formula	space group	method	result
CsScGe2Br8	P-3	r²SCAN+rVV10	unsigned quadrupole coupling constant (QCC) of Sc 0.540 MHz; Sc NQR frequency ν_NQR (highest line) 0.116 MHz; electric field gradient Vzz at Ge -14.1 ×10²¹ V/m²; quadrupole asymmetry parameter for germanium 0.00; unsigned quadrupole coupling constant (QCC) of Ge 66.7 MHz; Ge NQR frequency ν_NQR (highest line) 11.1 MHz
PbYCuS3	Pnma	r²SCAN shifted to the HSE06 gap + SOC	long-wavelength index of refraction 2.92; clamped-ion dielectric permittivity ε(∞) 8.52; RI at 589 nm 3.35; optical birefringence (λ → ∞) 0.104; optical birefringence at 589 nm 0.171; photon energy hν at the 1 per micron onset of direct absorption 2.34 eV